Simulation summary

We ran ωB97X-D3(BJ) on gaseous AsClBr⁺ (singlet, cation of: bromochloroarsenic) and found that its Hirshfeld charge of the arsenic atom is 0.67 e, its Hirshfeld charge of the chlorine atom is 0.12 e and its Hirshfeld charge of the bromine atom is 0.21 e.

When the gas-phase dissociation Os(OH) → Os + OH is calculated with CCSD(T)//ωB97X-D3(BJ) (remark: not checked against measurements; includes a large, rough spin-orbit shift), the BDE(0 K) is 3.51 eV.

We ran HSE06 on a Fe-on-Si substitution (FeSi) in sinoite (Si₂N₂O) (charge-state-specific ground-state geometry) (remark: the supercell may bias an open shell's anisotropy; not checked against measurements) and found that its formation energy relative to the unstrained crystal at -1.5% hydrostatic volume strain, defect charge 0 is 60 meV, its formation energy relative to the unstrained crystal at +1.5% hydrostatic volume strain, defect charge 0 is -72 meV, its strain-induced shift in formation energy under -2% in-plane biaxial strain on (001), charge state q = 0 is 150 meV, its strain-induced shift in formation energy under +2% in-plane biaxial strain on (001), charge state q = 0 is -292 meV, its change in defect formation energy at -1% strain under uniaxial stress along [100], charge state 0 is 39 meV and its change in defect formation energy at +1% strain under uniaxial stress along [100], charge state 0 is -55 meV.

When Zr(NMe2)4 adsorbed on TiN(111), with a full layer of NH in the places of the next N (molecularly adsorbed at 0.68 per nm²) is calculated with r²SCAN+rVV10 (remark: an idealized termination), the deformation energy of the substrate is 0.03 eV, the adsorbate distortion energy is 0.13 eV, the interaction energy between the distorted adsorbate and distorted surface is -1.05 eV and the nonlocal vdW term of the adsorption energy is -0.75 eV.

When oxygen vacancy in amorphous indium–gallium–zinc oxide (In:Ga:Zn atomic ratio 2:1:1) (model 1 (171 atoms/cell), Fermi level at E_C, reservoir ½O₂) is calculated with HISS (remark: a learned potential made the glass; not checked against measurements; corrected for the glass's own relaxation), the ΔE_f(min) + ΔE_m(long-range) for charge state +2 is 4.65 eV.

We ran HSE06 on r²SCAN geometries on an In atom (neighbours O at 2.01, 2.02, 2.11 and 2.16 Å; nearest metal Ga at 3.34 Å; 4.11 Å from the defect) at an O vacancy (charge +1; the missing O was bonded to 1 In and 2 Ga; nearest metals Ga at 1.7 Å, In at 2.1 Å, Ga at 2.3 Å, Ga at 3.2 Å and Ga at 3.7 Å) in amorphous In-Ga-Zn oxide (In:Ga:Zn = 2:3:1) (remark: not checked against measurements; a learned potential made the glass; this method's Ga and In couplings were 30 to 70% too small in two measured radicals; the isotropic part lacks core polarization; this form is never the stable one in HSE06) and found that its isotropic ¹¹⁵In HFCC is 64.5 MHz, its smallest-magnitude principal value of the ¹¹⁵In hyperfine tensor is 62.9 MHz, its ¹¹⁵In A-tensor principal value (middle by absolute value) is 63.2 MHz and its largest-magnitude eigenvalue of the In-115 hyperfine matrix is 67.4 MHz.

We ran optB88-vdW//r²SCAN+rVV10 on the reaction O-H* + Ru(chd)(CO)3 → O-Ru(CO)3(chd·H)* (Ru(chd)(CO)3 = tricarbonyl(1,3-cyclohexadiene)ruthenium) on a-Ta₂O₅ slab with 4.7 surface OH per nm² (1.27 nm² of surface per supercell) (remark: not checked against measurements; one patch of a glass that a learned potential made; other bonds change too; the slab has a lower form) and found that its reaction energy from the separated reactants to the adsorbed products is -0.93 eV.

We ran RPBE ΔSCF on r²SCAN+rVV10 geometries on a surface Co atom (bonded to H and 9 Co; level with the adsorbate-free surface's top heavy atom; one of 4 alike) beside reacted CoCp2 (split into C10H8Co (on Co) and 2 × H (on Co)) on bare Co(0001) (coverage 1.19 per nm²) (remark: its lab check passed, but had no case like this; its calibration, in a metal, may not carry over; other products may be lower; about the mean of a spin-split line) and found that its binding energy E_b of the cobalt 2p3/2 level with respect to the Fermi energy after calibration to one experimental line is 778.16 eV.